DFT results

## InGaZnO4 [P2/m], Ag on Ga's site, Ga and Zn ordered in rows, charge -2
r²SCAN results
remark: such values missed their lab check, which had only other elements
initial-state Zn 2p BE shift vs. the perfect crystal (avg. of 2 atoms, 3.1 Å from defect center): -0.98 eV
initial-state Ga 2p BE shift vs. pristine bulk (one atom, 3.2 Å from defect center): -1.06 eV
initial-state Zn 2p BE shift vs. the perfect crystal (avg. of 2 atoms, 3.3 Å from defect center): -0.77 eV
initial-state Ga 2p BE shift vs. the perfect crystal (avg. of 2 atoms, 3.4 Å from defect center): -0.82 eV
initial-state Zn 2p BE shift vs. the perfect crystal (avg. of 2 atoms, 3.4 Å from defect center): -0.74 eV
initial-state In 3d BE shift vs. pristine bulk (one atom, 3.6 Å from defect center): -0.63 eV